{"compound": "(11-20)-oriented ordered Si0.5Ge0.25Sn0.25 surface", "space_group": "P3m1", "system": "film thickness: 4.1 Å, termination: H", "method": "SevenNet-l3i5 (machine-learned potential)", "excess energy per unit surface area vs. the bulk and free H2 molecules [J/m^2]": 0.300}
{"compound": "C", "space_group": "Fd-3m", "system": "(111) surface, 8.2 Å film, hydrogen-capped", "method": "DFT-LDA", "remark": "doubtful: it includes the strain energy of another functional's geometry", "excess energy per unit surface area vs. the bulk and free H2 molecules [J/m^2]": -1.060}